Computed values

Crystal	Symmetry	System	Functional	Remark	Result	observed
AsB₄Ga₂In₂P₇	P1	-	DFT-PBEsol	-	formation energy from the elements -0.1 eV/atom	-
ordered LaIr₂In₀.₅Ga₁.₅	P4̄m2	Tl substituting for In, on 1 of 4 sublattice sites	DFT-PBEsol	-	substitution energy E_sub 0.9 eV	-
tetragonal cesium superoxide	-	(001) face, 10.7 Å slab	rev-vdW-DF2	doubtful: it includes the strain energy of another functional's geometry	surface energy 0.2 J/m²	-
Nb₅Te₄	I4/m	(110) face, 21.8 Å slab	PET-MAD-S 1.6 (machine-learned potential)	-	surface energy 0.4 J/m²	-
AgIn₂Ni₂	P3m1	-	DFT-PBEsol	-	density of states N(E) averaged over approximately E_F ± 0.2 eV 0.572 states/eV per atom; arithmetic mean of the Voigt and Reuss shear moduli 37.63 GPa; Young's modulus E in the Hill approximation 101.9 GPa; c11 170.1 GPa; c12 105.3 GPa; c13 70.97 GPa	-
FePPd	P4/nmm	(100) face, 9.0 Å slab	DFT-HSE06	doubtful: it includes the strain energy of another functional's geometry	surface energy -0.1 J/m²	-
Ga₃Hf₃Sb₃Zr₇	P6̄2m	neutral Zr-on-Hf antisite, 32-atom supercell	DFT-HSE06	-	density of states N(E) averaged over approximately E_F ± 0.4 eV 0.431 states/eV per atom	-
Ba₂Na₂O₂S₄U	P1̄	-	DFT-PBEsol	-	a 6.321 Å; cell length b 6.692 Å; lattice parameter c 6.739 Å	-
ordered Ba₀.₅Sr₀.₅HBr₂	Pm	-	DFT-HSE06	-	calculated VBM–CBM gap 5.8 eV	-
CdMgS₃Zn	Cm	-	DD-RSH-CAM	-	calculated max. energy gap near E_F 3.819 eV; calculated E_LUMO − E_HOMO 3.819 eV	-
Ga₂NP	Pmc2₁	(110) face, 12.1 Å slab	HISS	-	ionization energy 6.0 eV	-
CSi₆Sn	Cm	(010) face, 7.3 Å slab	PET-OMat-S (machine-learned potential)	-	surface energy 1.0 J/m²	-
Au₂CuSc₃Zn₃	P6̄2m	(101̄0) face, 6.1 Å slab	r2SCAN+SOC	doubtful: it includes the strain energy of another functional's geometry	surface energy 1.6 J/m²	-
MgS₇Zn₆	R3m	N substituting for S (site 7 of 7), on 1 of 21 sublattice sites	DFT-r2SCAN	-	substitution energy E_sub 3.3 eV	-
C15 PuRh₂	-	Pd substituting for Rh, on 1 of 16 sublattice sites	DFT-r2SCAN	doubtful: it includes the strain energy of another functional's geometry	substitution energy E_sub -1.8 eV	-
CaTlBr3	-	sheet	DFT-PBEsol	-	ionization energy 6.4 eV	-
ordered Cd₀.₈Zn₀.₂S₀.₂Te₀.₈	C2	-	DFT-PBEsol	-	average volume per atom 31 Å³/atom	-
β-zinc molybdate	-	-	GW (G0W0@r2SCAN)	-	calculated max. energy gap near E_F 3.826 eV; calculated E_LUMO − E_HOMO 3.826 eV	band gap = 3.22 eV (wolframite)
YPb3	Pm-3m	Ca substituting for Y, 25% Ca	DFT-r2SCAN	-	a 4.876 Å; average bond length at the dopant site (12 nearest neighbors) 3.468 Å; change in cell volume per atom 0.936 %	-
Au₁₂Pd₃V	P4/mmm	-	DFT-r2SCAN	-	a 4.052 Å; lattice parameter c 16.43 Å	-
Al2B4PAs5	Cm	Si substituting for As (site 3 of 5), 1 in 15	DFT-r2SCAN	-	substitution energy E_sub 0.6 eV	-
C₆Hf₄TaV	P1	neutral Hf vacancy defect (site 4 of 4), 36-atom supercell	DFT-r2SCAN	-	average outward displacement of the defect's nearest neighbors 0.055 Å; maximum host-atom displacement Δr_max 0.172 Å	-
Ge₄Ni₃	C2/m	(001) face, 4.7 Å slab	DFT-HSE06	doubtful: it includes the strain energy of another functional's geometry	surface energy 1.2 J/m²	-
LaLi₂O₄Sb	Imma	-	DFT-HSE06	-	hole conductivity effective mass (directional harmonic mean) 0.205 m_0	-
AgCo2NiF8	Cmmm	-	DFT-r2SCAN	not the ground state	calculated VBM–CBM gap 0.0 eV	-
AgPdSr₂	P2₁/m	(010) face, 6.9 Å slab	TASK	-	E_vac − E_F 2.2 eV	-
BrHPbSe	C2/m	neutral native H interstitial, 24-atom supercell	DFT-HSE06	doubtful: a hybrid seldom loses a moment, so this one has probably kept a false state from its start	calculated max. energy gap near E_F 1.817 eV; calculated E_LUMO − E_HOMO 0.000 eV; total magnetization of the cell 0.000 μB; maximum atom-resolved spin moment 0.000 μB	-
ordered KHgAs₀.₅Sb₀.₅	P3m1	(112̄0) face, 7.0 Å slab	DFT-HSE06	doubtful: it includes the strain energy of another functional's geometry	surface energy 0.3 J/m²	-
HfSb2	I4/mcm	(101) surface, 4.5 Å film	DFT-HSE06	-	calculated VBM–CBM gap 0.0 eV	-
C₃Hf₅N₃Zr	Amm2	neutral Zr-on-Hf antisite (next to 4 C and 2 N), 24-atom supercell	vdW-DF-cx	-	density of states N(E) averaged over approximately E_F ± 0.4 eV 0.228 states/eV per atom	-
CdCl₆MnNa₂	R3	neutral Na vacancy defect (site 1 of 2), 30-atom supercell	MS0	-	calculated max. energy gap near E_F 2.167 eV; calculated E_LUMO − E_HOMO 0.000 eV	-
Al2Si2S5O	Cm	-	DFT-PBEsol	-	direction-averaged optical dielectric constant 6.678; static refractive index n(0) averaged over directions 2.584	-